Compound; Symmetry; Method; Result
BaZn5; P6/mmm; r2SCAN meta-GGA; "mean Bader basin volume (Ba) 25.8 Å³; mean Bader basin volume (Zn) 18.4 Å³"
SrNiCu2; R-3m; r2SCAN meta-GGA; "mean Bader basin volume (Sr) 20.8 Å³; mean Bader basin volume (Ni) 19.3 Å³; mean Bader basin volume (Cu) 18.1 Å³"
Y2Ni4RuGe3; P-4m2; r2SCAN meta-GGA; "mean Bader basin volume (Y) 14.8 Å³; mean Bader basin volume (Ni) 14.3 Å³; mean Bader basin volume (Ru) 18.3 Å³; mean Bader basin volume (Ge) 17.5 Å³"
NaBrO2·3H2O; P-1; r2SCAN+rVV10; "mean Bader basin volume (Na) 8.1 Å³; mean Bader basin volume (H) 1.8 Å³; mean Bader basin volume (Br) 24.6 Å³; mean Bader basin volume (O) 17.7 Å³"
TlCd2InCl8; C2/m; r2SCAN+rVV10; "mean Bader basin volume (Tl) 33.4 Å³; mean Bader basin volume (Cd) 18.3 Å³; mean Bader basin volume (In) 13.6 Å³; mean Bader basin volume (Cl) 30.3 Å³"
Ca3Au4In2; C2/m; r2SCAN meta-GGA; "mean Bader basin volume (Ca) 14.3 Å³; mean Bader basin volume (Au) 30.6 Å³; mean Bader basin volume (In) 24.4 Å³"
Y5Fe2Zn; I4/mcm; r2SCAN meta-GGA; "mean Bader basin volume (Y) 20.4 Å³; mean Bader basin volume (Fe) 29.4 Å³; mean Bader basin volume (Zn) 39.3 Å³"
Ce6Mg23Sn; Fm-3m; r2SCAN meta-GGA; "mean Bader basin volume (Ce) 28.8 Å³; mean Bader basin volume (Mg) 24.7 Å³; mean Bader basin volume (Sn) 42.1 Å³"
C15H15ClN2O3; P-1; r2SCAN+rVV10; "mean Bader basin volume (C) 8.5 Å³; mean Bader basin volume (H) 6.5 Å³; mean Bader basin volume (O) 18.7 Å³; mean Bader basin volume (N) 12.6 Å³; mean Bader basin volume (Cl) 30.1 Å³"
maleevite (BaSi2B2O8); -; r2SCAN meta-GGA; "mean Bader basin volume (Ba) 24.5 Å³; mean Bader basin volume (Si) 2.7 Å³; mean Bader basin volume (B) 1.1 Å³; mean Bader basin volume (O) 14.9 Å³"
Ca2MnPd3Ge4; P-4m2; r2SCAN meta-GGA; "mean Bader basin volume (Ca) 14.0 Å³; mean Bader basin volume (Mn) 14.4 Å³; mean Bader basin volume (Pd) 22.0 Å³; mean Bader basin volume (Ge) 20.1 Å³"
Sc2Te; C2/m; r2SCAN+rVV10; "mean Bader basin volume (Sc) 18.7 Å³; mean Bader basin volume (Te) 41.3 Å³"